Simulation summary

Q: What does PBEsol+DMFT give for the AuMn4C2As (11-20) surface in P-6m2, #187 (4.4 Å film)?
A: The maximum PM-phase persistent d-shell moment is 3.355 μB and the instantaneous d-shell moment (maximum over sites) is 3.563 μB.

Q: What does PBEsol+DMFT give for a (10-10) slab of Fe2Ge (about 11 Å thick, with Pt for the outermost Fe)?
A: The maximum PM-phase persistent d-shell moment is 2.297 μB, the instantaneous d-shell moment (maximum over sites) is 2.586 μB and the m*/m_band is 3.741.

Task: estimate the PBEsol+DMFT result for the CuNiSr2P2 (11-20) surface in P-6m2, #187 (5.9 Å film).
Answer: maximum PM-phase persistent d-shell moment 0.252 μB, instantaneous d-shell moment (maximum over sites) 0.973 μB and m*/m_band 1.421

Q: What does PBEsol+DMFT give for ZrCoCu4 in F-43m?
A: The maximum PM-phase persistent d-shell moment is 0.871 μB and the instantaneous d-shell moment (maximum over sites) is 1.604 μB.

Task: estimate the PBEsol+DMFT result for a neutral Ti vacancy defect (VTi) in Al5W2Ti in P4/mmm, #123 (32-atom cell).
Answer: maximum PM-phase persistent d-shell moment 0.188 μB and instantaneous d-shell moment (maximum over sites) 1.582 μB

Q: What does PBEsol+DMFT give for TiAg2Li2S4 in I-42m, #121?
A: The maximum PM-phase persistent d-shell moment is 0.000 μB and the instantaneous d-shell moment (maximum over sites) is 1.491 μB.

Task: estimate the PBEsol+DMFT result for GaPtTi in P6_3/mmc, #194.
Answer: maximum PM-phase persistent d-shell moment 0.270 μB, instantaneous d-shell moment (maximum over sites) 1.609 μB and m*/m_band 1.223

Q: What does PBEsol+DMFT give for a neutral In-on-Ni antisite defect (InNi) (site 1 of 2) in InNi6Sb in P-6m2, #187 (24-atom cell)?
A: The maximum PM-phase persistent d-shell moment is 0.104 μB and the instantaneous d-shell moment (maximum over sites) is 0.984 μB.

Q: What does PBEsol+DMFT give for MnCr2V in F-43m, #216?
A: The maximum PM-phase persistent d-shell moment is 0.479 μB and the instantaneous d-shell moment (maximum over sites) is 2.151 μB.

Task: estimate the PBEsol+DMFT result for IrPdTe3 in Cmc2_1, #36.
Answer: maximum PM-phase persistent d-shell moment 0.047 μB, instantaneous d-shell moment (maximum over sites) 0.707 μB and m*/m_band 1.023

Q: What does PBEsol+DMFT give for Al3MoSc4 in Fmmm, #69?
A: The maximum PM-phase persistent d-shell moment is 0.094 μB, the instantaneous d-shell moment (maximum over sites) is 1.667 μB and the m*/m_band is 1.029.

Q: What does PBEsol+DMFT give for a neutral Sn-on-Ir antisite defect (SnIr) in Sn3CoIr2Sc3 in P-62m, #189 (27-atom cell)?
A: The maximum PM-phase persistent d-shell moment is 0.275 μB and the instantaneous d-shell moment (maximum over sites) is 1.362 μB.

Task: estimate the PBEsol+DMFT result for RuCaAsF in P4/nmm, #129.
Answer: maximum PM-phase persistent d-shell moment 0.090 μB, instantaneous d-shell moment (maximum over sites) 1.444 μB and m*/m_band 1.153

Task: estimate the PBEsol+DMFT result for Ru2MnAs in Fm-3m, #225.
Answer: maximum PM-phase persistent d-shell moment 3.497 μB and instantaneous d-shell moment (maximum over sites) 3.665 μB

Task: estimate the PBEsol+DMFT result for CoRu3Sc2 in R-3m, #166.
Answer: maximum PM-phase persistent d-shell moment 0.398 μB and instantaneous d-shell moment (maximum over sites) 1.534 μB

Q: What does PBEsol+DMFT give for O-site F (FO) (site 2 of 6) in Ti4La3SrO12 in Pmm2, #25 (1 in 24)?
A: The maximum PM-phase persistent d-shell moment is 0.517 μB and the instantaneous d-shell moment (maximum over sites) is 1.354 μB.